First-principles data

| compound | symmetry | method | magnetic moment per atom [μ_B/atom] |
|---|---|---|---|
| AuICl | C2/c | r2SCAN | 0.00 |
| B1 TiC | - | PBE | 0.00 |
| rhombohedral RbPd<sub>4</sub>As<sub>2</sub> | R-3m, No. 166 | r2SCAN | 0.00 |
| monoclinic BaV<sub>8</sub>O<sub>20</sub> | P2, No. 3 | r²SCAN+U | 0.00 |
| orthorhombic GeSe·2H<sub>2</sub>O | Cmc2<sub>1</sub>, No. 36 | r²SCAN+D4 | 0.00 |
| rhombohedral CaCu<sub>3</sub>Mn<sub>3</sub>RuO<sub>12</sub> | R-3, No. 148 | r2SCAN | 0.41 |
| orthorhombic Ta<sub>12</sub>Mo<sub>2</sub>Ni<sub>5</sub> | F222, No. 22 | r2SCAN | 0.08 |
| AmIn | P4/mmm | r2SCAN | 0.00 |
| cubic Ba<sub>2</sub>TiPoO<sub>6</sub> | Fm-3m, No. 225 | HSE06 | 0.00 |
| trigonal Lu<sub>2</sub>Ti<sub>2</sub>BS<sub>3</sub> | P-3m1, No. 164 | PBE | 0.00 |
| tetragonal Li<sub>2</sub>BeP<sub>4</sub>O<sub>12</sub> | I-4, No. 82 | HSE06 | 0.00 |
| rhombohedral NeBe<sub>3</sub>AlF<sub>9</sub> | R32, No. 155 | r2SCAN | 0.00 |